First-principles data

| Compound | Symmetry | Case | Functional | Remark | Result |
|---|---|---|---|---|---|
| MgPbO<sub>2</sub> | P4mm | two-dimensional (2D) nanosheet, layer count 1 | HSE06@PBE | doubtful | ionization potential 4.99 eV |
| ordered Si<sub>0.5</sub>Ge<sub>0.5</sub> | C2/c | neutral Si monovacancy, cell size N<sub>atoms</sub> = 32 | revTPSS | - | calculated gap between filled and empty levels 0.000 eV |
| Sc<sub>2</sub>SeTe<sub>2</sub> | R-3m | two-dimensional (2D) nanosheet, 3-layer-thick film | PBE+D3(BJ) | - | work function 5.11 eV |
| L10 PdNi | P4/mmm | (110)-oriented surface, thickness t = 11.3 Å | RPBE | - | density of states within about 0.2 eV of the Fermi level 1.646 states/eV per atom; spin polarisation near the Fermi level -80.44 %; largest spin moment on one atom 0.942 μB |